Compound  Space group  System  Functional  Remark  Result
MgZn3S4  Cm  (010) surface, 5.8 Å film  DFT-r2SCAN  -  VBM depth below vacuum 6.4 eV
(001)-oriented MgPd2 surface  Pnma  t_film = 8.1 Å  DFT-PBEsol  -  DOS near EF (about ±0.2 eV) 0.571 states/eV per atom
Mg4IrRh3  R-3m  Al substituting for Mg (next to 3 Ir and 5 Rh), 1 in 16  r2SCAN+rVV10  -  DOS near EF (about ±0.4 eV) 0.655 states/eV per atom
(101)-oriented Hf4GeSi surface  P4/mcc  t_film = 10.2 Å  TM  doubtful: it includes the strain energy of another functional's geometry  surface energy 2.5 J/m²